AlF2* → AlF* + F* on the Al-terminated RuAl(100) surface | rev-vdW-DF2 (remark: this method puts whole depositions too far uphill) | ΔEr (each adsorbed species calculated separately): 0.41 eV
interstitial N in a stack of monoclinic ZrO2(010) sandwiched between TiN(001) electrodes, 2.0 angstrom from the electrode's outer atomic plane at interface no. 1, 9.2×10¹³ per square centimetre | HSE06 (remark: one site in one model; the defect moves or rebonds away from this site; not checked against measurements) | E_f at the electrode's EF (N2 molecule reference): -2.59 eV
CH3C(CH)O adsorbate on the Al/Rh-terminated RhAl(110) facet | rev-vdW-DF2 | shortest C–Rh bond length between adsorbate and surface: 2.12 Å | shortest C–Al bond length between adsorbate and surface: 2.18 Å | shortest O–Al bond length between adsorbate and surface: 1.85 Å | shortest O–Rh bond length between adsorbate and surface: 2.38 Å | C–H bond distance in the adsorbate: 1.10 Å | r_max(C–C), adsorbate-internal bonds: 1.50 Å
amorphous Si3N4 with 4.3 NH2 and 4.3 NH per nm², etch step (*N)SiF3 + HF(g) + NH3(g) → *NH + NH3(g) + SiF4(g) (HF breaking the last Si-N back bond, with NH3 as the proton's relay; once the site has reacted with 2 HF; the site also has a dative bond to *NH2), at the Si that starts bonded to F at 1.61, F at 1.61, F at 1.63, N at 1.73 and N at 2.15 Å, whose 1.73 Å bond breaks, 1.16 nm² cell | r2SCAN+rVV10 (remark: not checked against measurements; one patch of a glass that a learned potential made; one site of one small amorphous model; the surface is metastable, as it has a lower form) | co-adsorption energy of the two reactant molecules (negative if bound): -1.39 eV
α-cristobalite SiO2(101) with 4.9 Q3 silanols (single Si-OH) per nm², reaction O-H* + HfCp2Cl2 → O-Hf(C5H5)2Cl* + HCl (first ligand exchange), surface cell area 1.63 nm² | RPBE//r2SCAN+rVV10 (remark: r2SCAN+rVV10 missed its lab check on barriers) | activation barrier from the adsorbed state: 0.60 eV | transition state energy with respect to the isolated reactants: 0.71 eV | barrier for the back reaction of the adsorbed products: 0.14 eV | overall activation energy, largest rise from any state to a later one, with desorption included: 1.24 eV
low-density amorphous InGaZnO4 (4.75 g/cm³), H atom (neighbours Zn at 1.68 Å (which has 3 O), Ga at 1.95 Å (4 O); nearest O at 2.62 and 2.69 Å) at interstitial H (charge 0; as H on metal; nearest metals Zn at 1.7 Å, Ga at 2.0 Å, Zn at 3.3 Å, Zn at 3.7 Å and In at 3.7 Å) | r²SCAN (remark: a learned potential made the glass; the structure isn't a minimum in HSE06; this form is never the stable one in HSE06) | s-projected atomic spin population (PAW sphere): 0.132 electrons
bare Cu(111), H2 adsorbed on a full inhibitor layer of HCOOH (bound by HCOOH → CHO2* + ½ H2; 6.7 per nm²), 1.48 nm² cell | r2SCAN+rVV10 (remark: this method missed its lab check on layers' densities and losses) | energy change on adsorption of the intact molecule (negative if bound): -0.10 eV
polar orthorhombic (Pca21) Hf0.75Zr0.25O2 with Sr on 3.12% of the cation sites and compensating vacancies on 1.56% of the O sites, stress-free, one quasi-random Hf23Zr8SrO63 cell | r2SCAN+rVV10 (remark: not checked against measurements) | lattice constant a: 5.253 Å | b-axis lattice constant: 5.034 Å | lattice constant c: 5.076 Å
dissociative electron attachment to gas-phase ZrCl4(OH2) yielding ZrCl3(OH2)⁻ + Cl | r2SCAN-D4//ωB97X-D3(BJ) (remark: not checked against measurements; a ground state's spin is unsure) | thermochemical onset at 0 K: 3.82 eV
bare TiN(100) slab, full inhibitor layer of pentanenitrile (bound by BuCN → C5H8N* + ½ H2), lateral cell area 1.78 nm², 2.8 molecules per square nanometre | RPBE//r2SCAN+rVV10 (remark: r2SCAN+rVV10 missed its lab check on layers' densities and losses) | layer-averaged reaction energy per molecule: 0.35 eV | reaction energy for re-adsorption of the most weakly bound molecule: 0.45 eV
diamond (C), vacancy–H complex (Va_C–H_i), charge state -1, C_3v symmetry | PBEsol at r2SCAN's lattice | hydrogen–carbon bond distance in the defect center: 1.093 Å
otherwise hydrogen-covered silicon (110) surface, reaction Si2H6(g) → Si2H5* + H* (dissociative adsorption) at two top atoms that surface each other across a trough (bare Si and bare Si), surface cell area 1.25 nm² | rev-vdW-DF2//r2SCAN+rVV10 (remark: not checked against measurements) | E_ads of the unreacted molecule (negative = bound): -0.28 eV | reaction energy relative to the separated reactants: -2.45 eV
ZnO (P63mc) with S on 6.25% of the O sites (2.6×10²¹ cm⁻³), periodic array of neutral dopants, at the undoped r2SCAN lattice, no spin-orbit coupling | TASK on r2SCAN geometries (remark: not checked against measurements) | conduction band velocity renormalization v/v_undoped at the nominal Fermi level for one electron per dopant (corrected for Brillouin-zone folding): 1.01 | unfolded CB spectral weight at EF assuming 1 e⁻ per dopant: 92 % | S character of the conduction band at the Fermi level corresponding to one electron per dopant: 2.7 % | CB weight on replaced host atom (undoped, at EF for n = N_dopant): 3.6 %
fluorinated monoclinic ZrO2(-111), with 18.0 F per nm², etch step HCl(g) → Cl (on 1 Zr) + H (on 1 O) (HCl splitting its H-Cl bond, starting over Zr and O), 1.33 nm² supercell | RPBE//r2SCAN+rVV10 (remark: not checked against measurements; the surface is metastable, as it has a lower form) | adsorption energy ΔE_ads of the unreacted species (more negative = more strongly bound): 0.29 eV | reaction energy from separated reactants to product: 1.72 eV
ZrO2:Ce (Pca2₁, Ce on 6.25% of cation sites), (111) film, -3% biaxial strain, Zr30Ce2O64 SQS cell, homogeneous polarization switching via Pbcm with O crossing the cation planes | HSE06 on r2SCAN+rVV10 geometries | calculated VBM–CBM gap (at the transition state): 4.08 eV
clean cubic TaN(100) in a distorted geometry, C atom (in CH3; bonded to 3 H, and to Ta of the surface; one of 2 alike) of reacted InMe3 (split into CH3In (on Ta) and 2 × CH3 (on Ta)), θ = 0.65 nm⁻² | RPBE ΔSCF on r2SCAN+rVV10 geometries (remark: its lab check passed, but had no case like this; the thin slab distorts; the surface is metastable, as it has a lower form; the slab is probably too thin, so it may be 0.4 eV off; other products may be lower) | C 1s BE (vs. EF, one-point calibration to experiment): 283.73 eV
indium gallium oxide (amorphous, 1 In per 1 Ga), O atom (bonded to 2 In and 1 Ga at 1.89 to 2.21 Å), pristine structure from quench run 2 | LAK on r2SCAN geometries (remark: such values missed their lab check; a learned potential made the glass) | ¹⁷O C_Q: 2.64 MHz
gas-phase dissociative electron attachment e⁻ + Sn(NEtMe)4 → Sn(NEtMe)3⁻ + NEtMe | PBE0-D3(BJ)//ωB97X-D3(BJ) (remark: not checked against measurements) | thermochemical onset at 0 K: 0.05 eV
non-crystalline In–Ga–Zn oxide with [In]:[Ga]:[Zn] = 1:4:1, O atom (neighbours In at 2.01 Å (which has 5 O), In at 2.05 Å (5 O), In at 2.25 Å (5 O); 2.59 Å from the defect) at an O vacancy (charge +1; the missing O was bonded to 3 In and 1 Ga; nearest metals Ga at 1.9 Å, In at 2.3 Å, In at 2.6 Å, In at 2.6 Å and Ga at 3.2 Å) | r²SCAN (remark: not checked against measurements; a learned potential made the glass; this form is never the stable one in HSE06) | A_iso(¹⁷O): -41.8 MHz | smallest-magnitude principal value of the ¹⁷O hyperfine tensor: -30.2 MHz | ¹⁷O hyperfine tensor eigenvalue of second-largest magnitude: -30.9 MHz | principal value of A(¹⁷O) with the largest magnitude: -64.4 MHz
monoclinic HfO2 (P21/c), W migration by the interstitial mechanism, path: the lowest for long-range travel along one line, charge +2 | HSE06 (remark: a change of spin could lower the barrier; not checked against measurements) | Em: 3.14 eV
aqueous-phase Si–O bond scission in the SiO2 model cluster Si(OH)2F-OSi(OH)3 by H2O with the assistance of F⁻, associative attack at 1 molar etchant, with 3 more water molecules included explicitly | ωB97M-V/C-PCM//B3LYP-D4 (remark: this method missed its lab check; the change with temperature is unreliable) | log10 k (Eyring, per bond, k in s⁻¹, 80 °C, 1 M etchant): 4.9
C penetration into CoSi2(110) (Co/Si termination), 1.2 C nm⁻², initial state: lowest-energy site ≤ 2.15 Å deep, final state: lowest-energy site 2.15–4.3 Å deep | BEEF-vdW on rescaled rev-vdW-DF2 geometries (remark: not checked against measurements; a lower route may have been missed) | overall energy barrier without zero-point correction: 1.40 eV
Ta (Im-3m, cubic), interstitial O (O_i) diffusion, O2 atmosphere at 1 bar, treated as a dilute solid solution with no compound precipitation | r2SCAN + harmonic transition-state theory (remark: this method missed its lab check on diffusivities; beyond the dilute limit, so only a formal value) | log₁₀ of the permeability Φ (atoms m⁻¹ s⁻¹) at 100 °C: 59.6 | log₁₀ of the permeability Φ (atoms m⁻¹ s⁻¹) at 400 °C: 41.0 | log₁₀ of the permeability Φ (atoms m⁻¹ s⁻¹) at 800 °C: 32.4
single Al adatom at a B-type step on Al(111) with 50% In in the edge row, at every other site | r2SCAN+rVV10 (remark: the adatom is metastable, as it's lower once it enters or rearranges the surface; the added element's arrangement is assumed) | distance to the nearest Al atom at the step's foot: 2.70 Å | Hirshfeld local magnetic moment magnitude at the bottom of the step: 0.00 μB
Ta2O5 (amorphous, surface OH: 4.7 nm⁻²), band of the torsion of OH bonded to Ta (mixed with the Ta-O stretch of OH bonded to Ta; one mode per cell), 1.3 nm² supercell | r2SCAN+rVV10 (remark: not checked against measurements; one small patch, and a learned potential made the glass) | IIR per cell (E ⊥ surface): 6.3 km/mol
dissociation of an isolated ZnCl2 molecule into ZnCl and Cl⁻ upon capture of a free electron | CCSD(T)//ωB97X-D3(BJ) (remark: not checked against measurements) | thermochemical onset at 0 K: 0.95 eV
V_O–H complex near the a-Al2O3/a-In3GaZn2O8 interface, distance from interface 2 into the amorphous Al2O3: 0.4 Å | HISS (remark: one site in one model; a nearby site is lower; a lower state of another sort isn't counted; includes a wider rearrangement of the stack; a lower structure may be missing; not checked against measurements) | detachment energy of hydrogen as a free atom when the Fermi level lies at the conduction band edge of amorphous In3GaZn2O8: 2.79 eV
gaseous GaMe(CF3)⁺, singlet, cation of: methyl(trifluoromethyl)gallium | ωB97X-D3(BJ) | shortest central atom–ligand distance d(Ga–C): 1.907 Å | longest center-to-ligand Ga–C distance: 2.021 Å | C-Ga-C bond angle: 180 °
In- and Ta-codoped o-HfO2 (Pca2₁), In at 6.25% and Ta at 6.25% of the cation sublattice, stress-free, single Hf28In2Ta2O64 special quasirandom structure, lowest-barrier path found without constraints for polarization reversal in 32 formula units | HSE06 on r2SCAN+rVV10 geometries | calculated VBM–CBM gap (at the transition state): 5.29 eV
neutral Xe atom interacting with a neutral Hf atom in vacuum, lowest electronic state found, relative to the separated-atom limit | scalar-relativistic LDA (remark: not checked against measurements) | V(r = 0.9 Å): 468.3 eV | V(r = 1 Å): 302.3 eV | V(r = 1.1 Å): 199.5 eV
(CH3)2NNH2(ads) → N(CH3)2(ads) + NH2(ads) on Ir(111) | rev-vdW-DF2 | breaking N–N bond length in the transition state: 1.90 Å | absolute value of the transition-state imaginary frequency, frozen slab: 268 cm⁻¹ | net QTAIM charge on the adsorbate in the transition state: 0.08 e | ZPE difference between transition state and initial state: -0.09 eV
third transition state in the aqueous cleavage of the Si-N bond of Si(NHSiH3)2F-NHSiH3 (a cluster model of silicon nitride) by H2O2 (keeping its O-O bond), 3 further explicit waters, etchant at 1 mol/L, associative path; at this point: Si-N breaks | B3LYP-D4/C-PCM | r(Si–N_leaving): 2.550 Å | magnitude of the imaginary vibrational frequency: 103 cm⁻¹